1. MoOCl4* dissociation to MoOCl3* + Cl* on O/Mo(321) with 10.8 O atoms/nm², lateral cell area: 1.11 nm²: rev-vdW-DF2 (remark: this method missed its lab check on clean surfaces' barriers; the layer rearranges into a higher form than its reference, and a lower one may exist; it may split as it lands; the barrier may be too high, as the path starts above the reactants' lowest state) forward activation barrier from the adsorbed reactant 0.87 eV
2. the reaction CH2NH* → CHNH* + H* on N-terminated ε-TaN(10-11): optB88-vdW//rev-vdW-DF2 (remark: the same calculation in rev-vdW-DF2 missed its lab check) forward activation barrier from the adsorbed reactant 0.55 eV, transition-state level on the energy profile, with the gas-phase reactant as zero -2.76 eV
3. reaction Ti(NH3)CpCl3* → TiCpCl3* + NH3* on N/Ti-terminated TiN(100): RPBE//rev-vdW-DF2 forward activation barrier from the adsorbed reactant 0.35 eV
4. surface reaction CH3C(CH)(CH3)NH2_ads → CH3C(C)(CH3)NH2_ads + H_ads on single-crystal Ir(111): rev-vdW-DF2 (remark: this method missed its lab check) forward activation barrier from the adsorbed reactant 0.48 eV
5. CH3CH* dissociation to CH2CH* + H* on Si-terminated IrSi(011) (cell axes ordered b < a < c): RPBE//rev-vdW-DF2 forward activation barrier from the adsorbed reactant 1.14 eV
6. dissociation of adsorbed SiH2I2 into SiH2I* and I* on Si-terminated NiSi2(111): rev-vdW-DF2 (remark: this method missed its lab check) forward activation barrier from the adsorbed reactant 0.24 eV, transition-state level on the energy profile, with the gas-phase reactant as zero -0.30 eV
7. the reaction CH2C(CH2)NC(CH3)NC(CH2)CH2* → CH2C(CH)NC(CH3)NC(CH2)CH2* + H* on Ni-terminated δ-Ni2Si(100) (axes b < a < c): rev-vdW-DF2 (remark: this method missed its lab check) forward activation barrier from the adsorbed reactant 0.81 eV
8. Hf(NH)Br2* → HfNBr2* + H* on Hf/N-terminated HfN(100): RPBE//rev-vdW-DF2 (remark: the program warned about an electronic state; the barrier may be too low, as DFT didn't follow the whole path) forward activation barrier from the adsorbed reactant 1.03 eV
9. surface reaction Al(C2H5)F2* → Al(C2H5)F* + F* on the Al-terminated γ-TiAl(110) surface: RPBE//rev-vdW-DF2 forward activation barrier from the adsorbed reactant 0.57 eV, transition-state level on the energy profile, with the gas-phase reactant as zero -0.68 eV
10. the reaction MoO* → Mo* + O* on Si-terminated Mo5Si3(110): RPBE//rev-vdW-DF2 (remark: the saddle has no imaginary mode on a rigid slab) forward activation barrier from the adsorbed reactant 0.96 eV
11. the reaction OH* → H* + O* on Si-terminated CoSi2(111): optB88-vdW//rev-vdW-DF2 (remark: the same calculation in rev-vdW-DF2 missed its lab check) forward activation barrier from the adsorbed reactant 0.99 eV
12. CHCC* → CHC* + C* on Ru(10-11): RPBE//rev-vdW-DF2 forward activation barrier from the adsorbed reactant 0.96 eV
13. decomposition of adsorbed Al(acac) to adsorbed Al and adsorbed acac on the (211) surface of rhodium, acac: acetylacetonate: rev-vdW-DF2 (remark: this method missed its lab check) forward activation barrier from the adsorbed reactant 1.68 eV
14. C2H5* → CH3CH* + H* on Al/Rh-terminated RhAl(110): optB88-vdW//rev-vdW-DF2 (remark: the same calculation in rev-vdW-DF2 missed its lab check) forward activation barrier from the adsorbed reactant 0.67 eV
15. CNH* → CN* + H* on Al/Ni-terminated NiAl(110): rev-vdW-DF2 (remark: this method missed its lab check) forward activation barrier from the adsorbed reactant 0.93 eV
16. reaction Ti(N(CH3)2)2* → Ti(N(CH3)2)* + N(CH3)2* on Si-terminated C54-TiSi2(111): rev-vdW-DF2 (remark: this method missed its lab check) forward activation barrier from the adsorbed reactant 0.23 eV
17. SiCl2I* dissociation to SiCl2* + I* on Si-terminated PtSi(011) (cell axes ordered b < a < c): optB88-vdW//rev-vdW-DF2 (remark: the same calculation in rev-vdW-DF2 missed its lab check) forward activation barrier from the adsorbed reactant 0.18 eV
18. Ta(CO)3(a) → Ta(CO)2(a) + CO(a) at the Al-terminated Al3Ta(110) surface: r2SCAN+rVV10//rev-vdW-DF2 (remark: the same calculation in rev-vdW-DF2 missed its lab check) forward activation barrier from the adsorbed reactant 1.56 eV
19. SiCl2F2* → SiClF2* + Cl* on Ni/Si-terminated NiSi(111): RPBE//rev-vdW-DF2 (remark: the reactant is unbound in this method, so this means little) forward activation barrier from the adsorbed reactant 0.74 eV
20. surface reaction CH2C(O)O_ads → CH2CO_ads + O_ads on single-crystal Cu(111): optB88-vdW//rev-vdW-DF2 (remark: the same calculation in rev-vdW-DF2 missed its lab check; the top lies below the separated reactants or products) forward activation barrier from the adsorbed reactant 0.86 eV
21. CH3NCH(a) → CH3N(a) + CH(a) at the Si-terminated Mo3Si(110) surface: r2SCAN+rVV10//rev-vdW-DF2 (remark: the same calculation in rev-vdW-DF2 missed its lab check) forward activation barrier from the adsorbed reactant 0.96 eV
22. dissociation step *CHCO → *CH + *CO on the (0001) facet of Co: RPBE//rev-vdW-DF2 forward activation barrier from the adsorbed reactant 0.37 eV
23. the reaction C2H5* → CH3CH* + H* on Si-terminated tetragonal MoSi2(112): RPBE//rev-vdW-DF2 (remark: the barrier may be too low, as DFT didn't follow the whole path) forward activation barrier from the adsorbed reactant 1.74 eV
24. CH3CH(CH3)NCHCNCH(CH3)CH3* → CH3CH(CH3)NCCHNC(CH3)CH3* + H* on Co/Si-terminated CoSi(100): RPBE//rev-vdW-DF2 forward activation barrier from the adsorbed reactant 1.05 eV